Simulation summary

rhombohedral InBPAs (#160), with the lattice vectors of GaBPAs
functional: WC
density of states within about 0.2 eV of the Fermi energy: 0.248 states/eV per atom
mean carrier speed at the Fermi energy: 4.238 10⁵ m/s

trigonal Rh-Ni-Cu compound Rh$_{4}$NiCu (#156), uniaxial strain ε = -1.6% along [0001]
functional: SCAN+rVV10
density of states within about 0.2 eV of the Fermi energy: 1.185 states/eV per atom
DOS spin polarization near E$_{F}$: -2.84 %
largest on-site spin moment: 0.992 μ_B

TiIn2AlO6 (R3), +2% biaxial strain in the (0001) plane, other dimensions held
functional: LAK
density of states within about 0.2 eV of the Fermi energy: 0.447 states/eV per atom
DOS spin polarization near E$_{F}$: 94.73 %
largest on-site spin moment: 0.811 μ_B

cubic Li-Au-Al compound LiAu$_{2}$Al (#225), with the lattice vectors of ZrAu$_{2}$Al
functional: PBEsol
density of states within about 0.2 eV of the Fermi energy: 0.292 states/eV per atom
mean carrier speed at the Fermi energy: 11.68 10⁵ m/s
G$_{VRH}$: 17.69 GPa
VRH Young's modulus: 46.52 GPa
C$_{11}$: 53.47 GPa
C$_{12}$: 36.08 GPa

tetragonal scandium titanium nitride ScTiN$_{2}$ (#123)
functional: WC
density of states within about 0.2 eV of the Fermi energy: 0.292 states/eV per atom
mean carrier speed at the Fermi energy: 6.424 10⁵ m/s

rhombohedral Pt$_{4}$GeTe$_{5}$ (#166), ε$_{biax}$ = +1.2% in the (11-20) plane
functional: HSE06
density of states within about 0.2 eV of the Fermi energy: 0.399 states/eV per atom

tetragonal Ru-Ni-Al compound RuNi$_{4}$Al$_{5}$ (#123), uniaxial strain ε = +0.75% along [001]
functional: LDA
density of states within about 0.2 eV of the Fermi energy: 0.442 states/eV per atom

Sr2AuZn (P21/m), -1.5% biaxial strain in the (001) plane
functional: BEEF-vdW
density of states within about 0.2 eV of the Fermi energy: 0.679 states/eV per atom

GaAlBi2 (P63mc)
functional: HSE06+D3(BJ)
remark: doubtful
density of states within about 0.2 eV of the Fermi energy: 0.311 states/eV per atom

tetragonal Fe-Pd-Ir compound FePd$_{6}$Ir (#123)
functional: PBEsol
remark: doubtful
density of states within about 0.2 eV of the Fermi energy: 1.282 states/eV per atom
DOS spin polarization near E$_{F}$: -4.52 %
largest on-site spin moment: 3.307 μ_B

monoclinic indium copper tin antimonide In$_{2}$Cu$_{3}$SnSb$_{3}$ (#8), uniaxial strain ε = +1.5% along [010]
functional: vdW-DF-cx
remark: doubtful
density of states within about 0.2 eV of the Fermi energy: 0.453 states/eV per atom

monoclinic Pt-Mg-Ga compound Pt$_{4}$MgGa$_{5}$ (#8), uniaxial strain ε = +2% along [001]
functional: HSEsol
density of states within about 0.2 eV of the Fermi energy: 0.214 states/eV per atom
strain energy per atom: 2.903 meV atom⁻¹
longitudinal stress in uniaxial tension (+) or compression (−): 2.759 GPa